First-principles data

- trigonal BaAg2S2 (P-3m1), H in an interstitial position: DD-RSH-CAM (+/−) defect level above the top of the valence band 1.84 eV, (+/−) defect level below the bottom of the conduction band 0.57 eV
- triclinic La4Zr3O12 (P1), Zr-on-La antisite, site 1a at 0.56 0.09 0.26: hybrid DFT (HSE06) (+/0) defect level above the top of the valence band 4.88 eV, donor ionization energy (+/0) 0.59 eV, acceptor ionization energy (0/−) 4.92 eV, (0/−) defect level below the bottom of the conduction band 0.56 eV
- PtSiSb (Pbca), O on Sb's site: r2SCAN with HSE06 band edges acceptor ionization energy (0/−) 0.07 eV, (0/−) defect level below the bottom of the conduction band 0.31 eV
- tetragonal CaB2C2 (I4/mcm), B-site Si: DD-RSH-CAM (+/0) defect level above the top of the valence band 0.91 eV, donor ionization energy (+/0) 0.03 eV
- zinc selenide, Zn-site In next to H in an interstitial position: DFT (r2SCAN) (2+/0) defect level above the top of the valence band 0.68 eV
- rhombohedral K3B6O10Br (R3m), Br vacancy defect: hybrid DFT (HSE06) (+/0) defect level above the top of the valence band 4.70 eV, donor ionization energy (+/0) 1.95 eV, acceptor ionization energy (0/−) 6.27 eV, (0/−) defect level below the bottom of the conduction band 0.38 eV
- 4H-silicon carbide, silicon divacancy: DFT (r2SCAN) (remark: v_Si–v_Si(-2) can rearrange into a lower defect; v_Si–v_Si(-3) can rearrange into a lower defect; the host may rearrange around v_Si–v_Si(-3)) (2−/3−) defect level above the top of the valence band 2.12 eV
- hexagonal LaHPo (P-6m2), Po vacancy defect: DD-RSH-CAM (remark: further charges may be stable) (2+/+) defect level above the top of the valence band 1.00 eV, (2+/+) defect level below the bottom of the conduction band 1.31 eV, (+/0) defect level above the top of the valence band 1.72 eV, donor ionization energy (+/0) 0.59 eV